Calculated properties

DFT (PBEsol) run on S (sulphur) (space group Pm-3m) finished: incompressibility = 95 GPa [observed: S (orthorhombic, Fddd): bulk modulus 7.7 GPa]
DFT (r2SCAN) run on ThAl2Pt (space group Cmcm) finished: theoretical density = 9.885 g/cm^3, avg. NN distance rNN = 2.792 Å, lattice constant b = 12.97 Å, c lattice constant = 4.268 Å, average nearest-neighbor distance around Pt (CN = 12) = 2.982 Å, average nearest-neighbor distance around Al (CN = 12) = 3.057 Å
RPBE run on Cd5SSe4 (space group R3m) finished: hole effective mass (harmonic mean over directions) = 0.222 m_e
rev-vdW-DF2 run on hexagonal molybdenum ditelluride, 2D sheet, N = 4 layers finished: electron band mass = 0.53 m_e
DFT (PBE) run on bcc iron (space group Im-3m), (110) surface plane, 16.0 Å thick finished: surface energy γ = 2.5 J/m² [observed: Fe (Im-3m): mean surface energy 1.95 J/m² (in ultra high vacuum or helium)]
DFT (PBEsol) run on SnC (tin carbide) (space group Pnnm), As_{Sn}, 25% As-doped finished: lattice parameter a = 5.732 Å, lattice constant b = 6.051 Å, c lattice constant = 3.582 Å, ⟨d⟩ from the doped site to its 3 NNs = 2.098 Å, relative change in volume per atom = -4.199 %
PET-MAD-S 1.6+D3(BJ) (machine-learned potential) run on InSc4N5 (space group C2/m), (100) surface plane, 9.2 Å thick finished: surface energy γ = 3.9 J/m²
DFT (LDA) run on MoTiSi2 (space group Imm2), (100) surface plane, 6.2 Å thick (remark: doubtful: it includes the strain energy of another functional's geometry) finished: surface energy γ = 2.3 J/m²
DFT (PBE) run on Co2PdSi6 (space group P-3m1), (10-11) surface plane, 9.3 Å thick finished: calculated bandgap energy = 0.0 eV
DFT (PBEsol) run on GaBP2 (space group P3m1), S substituting for P (next to 3 B and 1 Ga), under +0.5% of biaxial strain in the (0001) plane, 1 in 18 (remark: doubtful: the moment doesn't fit the electron count, so bands are partly filled on this k-mesh) finished: total spin magnetic moment of the cell = 0.557 μB, highest spin moment of any atom = 0.114 μB
PET-OMAD-S (machine-learned potential) run on Cu2Pt (space group P21/m), (010) surface plane, 4.1 Å thick finished: surface energy γ = 2.1 J/m²
PBE+D3(BJ) run on Bi2SSeTe (space group R3m) finished: ΔHf = -0.4 eV atom⁻¹
DFT (r2SCAN) run on In3Sc4N7 (space group C2/m) finished: lattice parameter a = 10.23 Å, lattice constant b = 4.569 Å, c lattice constant = 7.221 Å, conventional-cell β = 98.46 degrees
DFT (PBEsol) run on Li4PCl (space group R-3m), (11-20) surface plane, 8.4 Å thick finished: valence band maximum below the vacuum level = 4.0 eV
PBE+SOC run on Sn2Ti3Sb2 (space group C2/m), (110) surface plane, 8.0 Å thick finished: calculated bandgap energy = 0.0 eV
DFT (LDA) run on Zn4SiGe3N8 (space group P1) finished: cell volume per atom = 11 Å3/atom
PBE+D3(BJ) run on Mo2Se3Te (space group Cm) finished: ΔHf = -0.6 eV atom⁻¹
DFT (PBEsol) run on Pb2Mg (space group P-6m2) (remark: doubtful) finished: density of electronic states g(E) within roughly 0.4 eV on either side of the Fermi level = 0.403 states/eV per atom
EAM (force field) run on CuNi2Co (space group P4mm) finished: lowest Γ-point phonon frequency excluding acoustic modes (imaginary reported as negative) = 144.7 cm⁻¹
revPBE run on L12 PtFe3 (space group Pm-3m), (111) surface plane, 4.2 Å thick finished: total magnetic moment per atom = 2.3 μB per atom
DFT (r2SCAN) run on rock-salt VC (space group Fm-3m), (001) surface, 10.3 Å film finished: density of electronic states g(E) within roughly 0.2 eV on either side of the Fermi level = 0.540 states/eV per atom
DFT (r2SCAN) run on WTiO4 (space group I-4m2), (100) surface plane, 7.8 Å thick (remark: doubtful) finished: work function Φ = 3.6 eV
DFT (PBE) run on WFe2Al (space group Fm-3m), (110) surface, 8.3 Å film (remark: not the ground state) finished: work function Φ = 4.9 eV
DFT (PBEsol) run on AlKRb2F6 (space group Fm-3m), Na_{K}, site fraction 1/4 finished: lattice parameter a = 8.575 Å, ⟨d⟩ from the doped site to its 6 NNs = 2.418 Å, relative change in volume per atom = -2.752 %